DFT results

Compound & Space group & Theory & Magnetization M [μB/atom] \\
\hline
Co4TaGe4 & P2_1, No. 4 & r2SCAN meta-GGA & 0.00 \\